Calculated properties

crystal & space group & functional & absorption of a small sphere in water (400 to 700 nm) [μm²/μm³] & absorption of a small sphere in water (700 to 1350 nm) [μm²/μm³] \\
\hline
monoclinic La₂YScBi₄ & P2/m & r²SCAN+rVV10 & 12 & 4.4 \\
hexagonal Ca₃Al₄Si₂ & P6̄2m & DFT (r2SCAN) & 13 & 4.4 \\
YRuGa3 & Pm-3m & DFT (r2SCAN) & 13 & 4.6 \\
monoclinic Ba₃Mg₂In₄ & C2/m & DFT (r2SCAN) & 20 & 6.5 \\
orthorhombic BaAg₂ZnIn & Imm2 & DFT (r2SCAN) & 27 & 4.3 \\
cubic Mg₄Rh₇P₆ & Im3̄m & DFT (r2SCAN) & 12 & 3.9 \\
tetragonal MgPd₅In₄ & P4/mmm & DFT (r2SCAN) & 33 & 2.0 \\
Hf4Zn3Ga & Pmm2 & DFT (r2SCAN) & 20 & 7.5 \\
orthorhombic Ca₃Zn₂In₃ & Cmcm & DFT (r2SCAN) & 21 & 5.1 \\
SrCa2YPd & P4/mmm & DFT (r2SCAN) & 48 & 7.0 \\
cubic EuAcPd₄ & F4̄3m & DFT (r2SCAN) & 16 & 4.2 \\
orthorhombic LaCu₂Au₁₀ & Fmmm & DFT (r2SCAN) & 23 & 3.6 \\
tetragonal Sc₂NiIr & P4/mmm & DFT (r2SCAN) & 21 & 6.4 \\
HfNb & P21/m & DFT (r2SCAN) & 17 & 3.7 \\
Si & Ia-3 & DFT (r2SCAN) & 2.5 & 0.59 \\
orthorhombic Pd₇Al₂Si₂ & Imm2 & DFT (r2SCAN) & 17 & 5.5 \\
YAg2Al2 & I4/mmm & DFT (r2SCAN) & 20 & 5.8 \\
tetragonal NbPd₂Zn₃ & P4/mmm & DFT (r2SCAN) & 17 & 4.4 \\
hexagonal Li₂Ni₁₂P₇ & P6̄ & DFT (r2SCAN) & 20 & 6.2 \\
monoclinic Ba₂Au₂Al & C2/m & DFT (r2SCAN) & 32 & 6.5 \\
rhombohedral Ta₂AlC & R3m & DFT (r2SCAN) & 13 & 5.9 \\
orthorhombic La₃Bi₂Te & Immm & r²SCAN+rVV10 & 11 & 3.8 \\
tetragonal CaIrZn₃ & P4/nmm & DFT (r2SCAN) & 19 & 4.2 \\
Cd3In & Pm-3m & DFT (r2SCAN) & 4.3 & 0.97 \\
hexagonal La₄Zn₃Si₅ & P6̄m2 & DFT (r2SCAN) & 16 & 5.6 \\
rhombohedral LaYSe₂ & R3m & r²SCAN+rVV10 & 31 & 8.6 \\
triclinic Au₄GaSb & P1̄ & DFT (r2SCAN) & 12 & 2.4 \\
cubic MgRuRhSi & F4̄3m & DFT (r2SCAN) & 17 & 11 \\
tetragonal Ca₂BiAs & P4/mmm & r²SCAN+rVV10 & 36 & 1.4 \\
Ni2IrPdSi2 & P4mm & DFT (r2SCAN) & 13 & 3.9 \\
tetragonal BaV₂As₂ & I4/mmm & DFT (r2SCAN) & 14 & 8.7 \\
NiAl & C2/m & DFT (r2SCAN) & 23 & 6.0 \\